Mg2RuIrSn4 (Amm2)
functional: DFT (r2SCAN)
single-crystal elastic constant C11: 164 GPa
single-crystal elastic constant C12: 84.7 GPa
single-crystal elastic constant C13: 69.2 GPa
single-crystal elastic constant C22: 129 GPa
single-crystal elastic constant C23: 74.2 GPa
single-crystal elastic constant C33: 169 GPa

hexagonal Ti2Al (#194)
functional: DFT (r2SCAN)
single-crystal elastic constant C11: 230 GPa
single-crystal elastic constant C12: 102 GPa
single-crystal elastic constant C13: 48.6 GPa
single-crystal elastic constant C33: 244 GPa
single-crystal elastic constant C44: 75.8 GPa

monoclinic potassium tetrafluoroargentate(II)
functional: DFT (r2SCAN)
single-crystal elastic constant C44: 16.7 GPa
single-crystal elastic constant C55: 18.5 GPa
single-crystal elastic constant C66: 13.5 GPa
single-crystal elastic constant C15: 6.8 GPa
single-crystal elastic constant C25: 2.0 GPa
single-crystal elastic constant C35: 7.5 GPa

triclinic NdMoO4Br (#2)
functional: DFT (r2SCAN)
single-crystal elastic constant C24: 5.8 GPa
single-crystal elastic constant C25: -1.5 GPa
single-crystal elastic constant C26: -4.4 GPa
single-crystal elastic constant C34: 9.8 GPa
single-crystal elastic constant C35: 4.1 GPa
single-crystal elastic constant C36: -7.5 GPa

tetragonal NbPdPtAl (#99)
functional: DFT (r2SCAN)
single-crystal elastic constant C11: 299 GPa
single-crystal elastic constant C12: 138 GPa
single-crystal elastic constant C13: 179 GPa
single-crystal elastic constant C33: 278 GPa
single-crystal elastic constant C44: 124 GPa
single-crystal elastic constant C66: 67.7 GPa

monoclinic HfSnF6 (#13)
functional: r²SCAN+rVV10
single-crystal elastic constant C46: -2.5 GPa

tetragonal Ca2ScPt3Ge4 (#115)
functional: DFT (r2SCAN)
single-crystal elastic constant C11: 129 GPa
single-crystal elastic constant C12: 77.3 GPa
single-crystal elastic constant C13: 96.8 GPa
single-crystal elastic constant C33: 153 GPa
single-crystal elastic constant C44: 37.1 GPa
single-crystal elastic constant C66: 30.1 GPa

monoclinic Ba3Mg2Zn4 (#12)
functional: DFT (r2SCAN)
single-crystal elastic constant C44: 16.0 GPa
single-crystal elastic constant C55: 7.2 GPa
single-crystal elastic constant C66: 5.8 GPa
single-crystal elastic constant C15: -5.0 GPa
single-crystal elastic constant C25: 2.4 GPa
single-crystal elastic constant C35: 2.5 GPa

GaNbO4 (C2/m)
functional: DFT (r2SCAN)
single-crystal elastic constant C44: 56.0 GPa
single-crystal elastic constant C55: 57.7 GPa
single-crystal elastic constant C66: 58.2 GPa
single-crystal elastic constant C15: -2.8 GPa
single-crystal elastic constant C25: -9.1 GPa
single-crystal elastic constant C35: 3.4 GPa

triclinic KAu(IO3)4 (#1)
functional: DFT (r2SCAN)
single-crystal elastic constant C45: -1.4 GPa
single-crystal elastic constant C46: 0.0 GPa
single-crystal elastic constant C56: 1.3 GPa

orthorhombic HfRhIrPt (#47)
functional: DFT (r2SCAN)
single-crystal elastic constant C11: 410 GPa
single-crystal elastic constant C12: 201 GPa
single-crystal elastic constant C13: 189 GPa
single-crystal elastic constant C22: 421 GPa
single-crystal elastic constant C23: 180 GPa
single-crystal elastic constant C33: 425 GPa

tetragonal Nb5Te4 (#87)
functional: DFT (r2SCAN)
single-crystal elastic constant C16: 9.9 GPa